Calculated properties

1. ScSbS3 (space group Pnma): r2SCANh, of the electrons alone, at long wavelengths Δn 0.222, refraction index 2.654